Calculated properties

optB88-vdW run on W4Ru6NiPt in P1 (remark: doubtful: it includes the strain energy of another functional's geometry) finished: E_mix (ref. W2Ru3Ni and W2Ru3Pt, both Cm) = -1.662 meV atom⁻¹
r2SCAN meta-GGA run on HfSe in I41md finished: a = 3.550 Å, lattice constant c = 12.29 Å, calculated density = 11.04 g/cm^3, average distance from each atom to its closest neighbor = 2.710 Å, shortest interatomic distance = 2.710 Å
PET-OMat-S (machine-learned potential) run on SrNiCuSi in P-6m2 finished: E_f = -0.39 eV per atom
DFT (PBEsol) run on Cs2SnBr2Cl4 in I4/mmm, Se_Br, 1 in 8 finished: substitutional energy = 2.51 eV
DFT-LDA run on Ti4Fe3Ni in Pmmm finished: density of states within about 0.4 eV of the Fermi energy = 0.828 states/eV per atom
HSE06 hybrid DFT run on Sc4CNO2 in I4/mmm, (100) facet, 4.5 Å film finished: WF = 2.13 eV
r²SCAN+D3(BJ) run on WMoSSe3 in Pm, sheet, 2 layers finished: average distance from each atom to its closest neighbor = 2.466 Å, z_max − z_min of the atomic positions = 9.851 Å, average layer spacing d_avg = 6.481 Å
DFT-LDA run on CaSn2Se3 in C2/m, (010) surface, 19.0 Å film finished: conduction band minimum below the vacuum level = 4.78 eV
r2SCAN meta-GGA run on CaZrO3 in Cmcm, (010) surface, 15.5 Å film finished: surface energy per unit area = 1.72 J/m²
r2SCAN meta-GGA run on Zr2TiNb3N6 in P3m1 finished: a = 3.030 Å, lattice constant c = 16.45 Å
r2SCAN meta-GGA run on Y2Pt2Pd4B in I4/mmm finished: density of states within about 0.4 eV of the Fermi energy = 0.338 states/eV per atom
r2SCAN meta-GGA run on BeCN2 in I-42d finished: a = 7.722 Å, lattice constant c = 5.053 Å